Calculated properties

According to r²SCAN+rVV10, an MFM capacitor at V = 0 (film: Pca21 HfO2 (001), both electrodes: Mo (110)) (8 cation planes thick, bcc Mo strained to fit the film, abrupt single-domain model, polarization counted from cubic fluorite, with 1/2 O removed and 1/2 N added for each outermost cation at its top interface, polarized toward the top interface, planes counted from the interface that the polarization points away from) (remark: not checked against measurements) has a DOS at the Fermi level in cation layer 7 of 0.016 per eV per cation and a DOS at the Fermi level in cation layer 8 of 0.18 per eV per cation.
According to LAK on r²SCAN geometries, an H atom (neighbours Zn at 1.66 Å (which has 4 O), Zn at 1.91 Å (4 O), In at 2.35 Å (4 O); nearest O at 2.60 and 2.82 Å) at an O vacancy holding one H (charge 0; as H on metal; the missing O was bonded to 2 In and 1 Zn; nearest metals In at 2.1 Å, In at 2.2 Å, Zn at 2.8 Å, In at 3.5 Å and Zn at 3.7 Å) in amorphous InZnO_x (In/Zn = 2/1) (remark: a learned potential made the glass; it may ionize in a larger cell; this form is never the stable one in HSE06) has an integrated s spin density within the atom's PAW sphere of 0.009 electrons.
According to r2SCAN meta-GGA, an O atom (bonded to 3 In; 3.45 Å from the defect) at interstitial H (charge -1; as a hydroxyl; nearest metals Ga at 2.3 Å, Ga at 2.4 Å, In at 2.8 Å, In at 3.0 Å and In at 3.1 Å) in amorphous InGaO_x (In/Ga = 3/1) (remark: not checked against measurements; a learned potential made the glass; it may ionize in a larger cell; metals trap two of the electrons, and in HSE06 such forms are almost never as stable as charge +1; without the cell's charged background, about 0.2 eV higher per unit of positive charge; with the core hole its sign may differ) has an initial-state contribution to the O 1s binding energy shift from the average over O atoms in the defect-free film of -0.51 eV and an O 1s binding energy shift without final-state effects, relative to the same atom in the absence of the defect of -0.02 eV.
According to rev-vdW-DF2, the reaction MoO2(acac)2* → MoO(acac)2* + O* on Mo(110) precovered with 4.6 O per nm² (1.75 nm² cell, acac: acetylacetonate) (remark: the barrier may be too high, as the path starts above the reactants' lowest state; the saddle has no imaginary mode on a rigid slab) has a Mo-O bond length in the transition state (breaking bond) of 2.89 angstrom, a net adsorbate charge at the transition state from Bader analysis of -2.53 e and a zero-point energy correction to the forward activation energy of -0.02 eV.
At the binary-encounter-Bethe (BEB) theory on G0W0 levels//ωB97X-D3(BJ) level, gaseous Hf(NEtMe)3 (name: tris(ethylmethylamido)hafnium) (remark: not checked against measurements) shows an electron-impact TICS at 50 eV of 39.6 Å², an electron-impact TICS at 70 eV of 41.3 Å², an electron-impact TICS at 100 eV of 39.8 Å², an electron-impact TICS at 200 eV of 31.1 Å², an electron-impact TICS at 500 eV of 18.1 Å² and an electron-impact TICS at 1000 eV of 10.9 Å².
At the HSE06 on r²SCAN geometries level, an In atom (bonded to 5 O at 2.06 to 2.24 Å) in amorphous In-Ga-Zn oxide (In:Ga:Zn = 2:1:3) (defect-free, quenched sample 4) (remark: such values missed their lab check, which had only other elements; a learned potential made the glass) shows a ¹¹⁵In C_Q of -291 MHz.
At the r²SCAN+rVV10 level, Ge(100)-(2×1), with one H on each dimer atom, after adsorbing 2.3 HCl per nm² (1.28 nm² cell) (remark: a rebuilt layer, which a real surface needn't reach; this method missed its lab check on level shifts) shows a VBM of the upper half of the slab vs. vacuum of -5.51 eV and a LUMO level of the upper half of the slab relative to vacuum of -3.96 eV.
According to DD-PBE0 on HSE06 geometries, a Mo_Ge center in rutile GeO2 (space group P4_2/mnm) (charge +1, spin 1/2, about D2h symmetry, nucleus: O with 2 Ge at 1.89 to 1.94 Å and 1 Mo at 1.94 Å, 1.94 Å from the atom with the most spin, mean of 4 alike) has an a_iso(¹⁷O) of 4.97 MHz, an anisotropic part b of the ¹⁷O hyperfine interaction (A∥ = a_iso + 2b) of -3.45 MHz, a ¹⁷O quadrupole coupling constant of 3.77 MHz and a ∫(ρ↑ − ρ↓) dV over the atom's Voronoi cell of 0.023 electrons.
At the RPBE on rescaled r²SCAN geometries level, interstitial P in RhSi (space group Pnma) (P takes a site of Si and pushes that atom out, under 1 bar each of PH3 and H2, if no compound forms) (remark: not checked against measurements; the lowest interstitial has a host atom off its site, which may take a high barrier to reach; in the undisturbed crystal it would dissolve less, bind to vacancies more strongly and perhaps move faster) shows a log₁₀ solubility of P (P/host atomic ratio) at 100 °C of -34.4, a log₁₀ solubility of P (P/host atomic ratio) at 400 °C of -18.6 and a log₁₀ solubility of P (P/host atomic ratio) at 800 °C of -11.2.
According to RPBE, a single Au adatom at a B step (with a triangular microfacet) of Ag(111) (remark: the same calculation in r2SCAN+rVV10 missed its lab check on metal adatoms) has an energy change on adsorbing a free atom at the step's foot (negative if bound) of -2.519 eV.
According to harmonic transition-state theory on optB88-vdW//rev-vdW-DF2, the reaction Rh(acac)(cod)* → Rh(cod)* + acac* on Rh(211) precovered with 7.9 NH per nm² (1.78 nm² cell, acac: acetylacetonate, cod: 1,5-cyclooctadiene) (remark: the same calculation in rev-vdW-DF2 missed its lab check on clean surfaces' barriers; any barrier to entering the layer is left out; may be too fast, as any rise to the separated fragments isn't counted) has a log₁₀ of the reaction probability per gas-surface collision at 300 °C, without blocking by the layer of -0.2.
According to HSE06 hybrid DFT, vanadium substituting for zirconium in m-ZrO2 (charge -1, spin 1, about C1 symmetry, nucleus: V with 7 O at 2.02 to 2.33 Å, part of the defect and with the most spin) (remark: not checked against measurements) has a vanadium-51 quadrupolar coupling C_Q of -5.00 MHz and an EFG asymmetry parameter η of 0.75.
According to HSE06 on r²SCAN geometries, a Zn atom (with a share of the trapped electrons; neighbours O at 1.97, 2.00 and 2.03 Å; nearest metal Ga at 2.37 Å; 2.61 Å from the defect) at interstitial H (charge -1; as a hydroxyl; nearest metals Zn at 2.4 Å, Zn at 2.5 Å, Zn at 2.6 Å, Zn at 2.6 Å and Ga at 3.2 Å) in amorphous GaZnO_x (Ga/Zn = 1/2) (remark: such values missed their lab check; a learned potential made the glass; metals trap two of the electrons, and in HSE06 such forms are almost never as stable as charge +1; includes a lasting rearrangement of the glass) has a ⁶⁷Zn NQCC (C_Q) of 16.3 MHz and an EFG asymmetry parameter η of 0.69.
According to rev-vdW-DF2//r²SCAN+rVV10, the ligand transfer F* + Zn(acac)2 → acac* + ZnF(acac), which hands acac to a top Li atom (originally bonded to 5 F) on (100) facet of LiF (A = 1.18 nm² per surface cell) (remark: r2SCAN+rVV10 missed its lab check on barriers; a higher saddle may lie on the way; crowded by its periodic images; no saddle was found; the ligand ends on another atom) has an energy barrier from the adsorbed state of 2.31 eV and an overall activation barrier including product desorption (maximum energy increase from any state to a subsequent one) of 2.31 eV.
According to r2SCAN meta-GGA, F diffusion along the Σ3 (110) twist grain boundary in bcc W (remark: this method missed its lab check) has an energy change on segregation from the lowest-energy site in bulk W (negative if energetically favourable) of -1.07 eV.
At the binary-encounter-Bethe (BEB) theory on Hartree-Fock orbitals with an ωB97M-V threshold level, gaseous Si(vinyl)4 (name: tetravinylsilane) (remark: this method missed its lab check) shows a peak electron-impact TICS of 22.2 Å².
At the LAK on r²SCAN geometries level, an O atom (bonded to 3 Zn; 3.37 Å from the defect) at interstitial H (charge +1; as a hydroxyl; nearest metals Zn at 2.3 Å, Zn at 2.3 Å, Zn at 2.5 Å, Zn at 2.6 Å and Zn at 2.6 Å) in amorphous GaZnO_x (Ga/Zn = 1/5) (remark: such values missed their lab check; a learned potential made the glass) shows a ¹⁷O QCC (C_Q) of 4.02 MHz.
At the BEEF-vdW on rev-vdW-DF2 geometries level, an ordered monolayer of the phosphonic acid C11H25O3P (R-PO(OH)2 → RPO3H* + H*, R = undecyl, H* on a surface anion) on uncovered (110) surface of SnO2 with the rutile structure (3.11 molecules/nm², 2 per cell) (remark: not checked against measurements; sensitive to the slab's thickness; a proton has passed between the heads, so the equation gives their average form) shows an average reaction energy per adsorbate (uncoated surface and gas as reference, negative = favourable) of -3.41 eV.
At the rev-vdW-DF2 level, the band of the up-and-down vibration of H bonded to three Ru (one mode per cell) at the reacting site after the step OMe* → H2C=O* + H* (earlier: OMe is adsorbed alone) on Ru(0001) (clean) (A_cell = 1.0 nm²) (remark: not checked against measurements; the product may have lower forms) shows an absolute IR intensity A per cell (E-field perpendicular to the surface) of 0.0 km/mol.
According to ωB97M-V//r²SCAN+rVV10, NH2 adsorbed on Si(111), with one OH on each top Si atom (coverage 0.87 per nm², intact) (remark: not checked against measurements; an idealized termination) has an electronic adsorption energy ΔE_ads, exothermic negative of -1.91 eV.
At the detailed balance with unit sticking on rev-vdW-DF2 level, surface-bound HCN on aluminum-terminated Ni2Al3(10-11) (remark: this method missed its lab check on binding energies) shows a base-10 logarithm of the desorption rate constant in s⁻¹ at 200 °C of -8.6, a base-10 logarithm of the desorption rate constant in s⁻¹ at 300 °C of -4.1 and a base-10 logarithm of the desorption rate constant in s⁻¹ at 400 °C of -0.9.
According to HSE06-D3(BJ)//r²SCAN+rVV10, the ligand transfer F* + CH3COOH → CH3COO* + HF, which hands CH3COO to a top Hf atom (originally bonded to 6 F) on (100) facet of HfF4 (A = 1.52 nm² per surface cell) (remark: not checked against measurements; the product has a lower form) has an energy of the separated products relative to the separated reactants of -0.18 eV and a reaction energy of the product desorption step of 0.64 eV.
According to HSE06 hybrid DFT, an As vacancy near the interface of Al2O3 on In0.5Ga0.5As(110) (7.1 Å into the In0.5Ga0.5As from interface 1, the upper (110) face of In0.5Ga0.5As against Al2O3, at a site bonded to 2 Ga + 2 In) (remark: one site in one model; one charge is only metastable; includes a wider rearrangement of the stack; this method missed its lab check) has a (-1/-2) charge transition level above the VBM of In0.5Ga0.5As of 1.14 eV, an E_CBM(In0.5Ga0.5As) − ε(-1/-2) of -0.62 eV, a defect level (-1/-2) above E_V of a-Al2O3 of 5.17 eV, a conduction band minimum of amorphous Al2O3 minus the (-1/-2) charge transition level of 0.26 eV, a (-1/-3) charge transition level above the VBM of In0.5Ga0.5As of 1.08 eV and an E_CBM(In0.5Ga0.5As) − ε(-1/-3) of -0.56 eV.
At the harmonic transition-state theory on r²SCAN+rVV10//rev-vdW-DF2 level, the reaction Zr(CH3)2Cp2* + H* → Zr(CH3)2(Cp)* + CpH* on Si-terminated ZrSi2(021) (axes c < a < b) (remark: the same calculation in rev-vdW-DF2 missed its lab check on barriers; the saddle is only one stage's, and another may be higher; a much lower path may exist; DFT didn't follow the whole path) shows a log10 of the forward rate constant in s⁻¹ at 200 °C, per site at unit coverages of -14.2, a log10 of the forward rate constant in s⁻¹ at 300 °C, per site at unit coverages of -9.4, a log10 of the forward rate constant in s⁻¹ at 400 °C, per site at unit coverages of -6.0 and a 300 °C reverse rate constant per site at unit coverages, log10(k/s⁻¹) of -11.5.